Formula, Symmetry, Case, Method, Elastic constant C33 [GPa], Elastic constant C44 [GPa], Poisson's ratio (Hill average), Longitudinal speed of sound in a polycrystal [km/s], Transverse speed of sound in a polycrystal [km/s], Elastic Debye temperature [K]
CsRbPtCl4Br2, I-4m2, -, r²SCAN, 18.53, 9.06, 0.259, 2.320, 1.324, 139.7
Ba2SrAlO, "P4/mmm, No. 123", in the unit cell of Ba2SrInO, HSE06, 60.24, 27.39, 0.229, 3.753, 2.224, 231.3
Ge4Sn2STe5, "P3m1, No. 156", -, PBEsol, 53.69, 38.32, 0.220, 3.644, 2.183, 241.1
Ca3AsBrCl2, P4/mmm, on the lattice of Ca3PBrCl2, PBEsol, 115.5, 19.44, 0.247, 5.165, 2.992, 332.4
CaRu2BPb2, "P4/mmm, No. 123", -, PBEsol, 124.8, 23.20, 0.304, 4.166, 2.211, 274.4
CoNi2Sn3, "P-3m1, No. 164", in the unit cell of CoNi2Al3, PBEsol, 629.8, 89.45, 0.395, 6.767, 2.815, 419.0
CuAgSn6, "R-3, No. 148", -, PBEsol, 66.12, 16.50, 0.390, 3.278, 1.390, 162.3
VRuGa, "P6_3/mmc, No. 194", in the unit cell of VNiGa, r²SCAN, 479.7, 29.92, 0.389, 6.435, 2.743, 397.8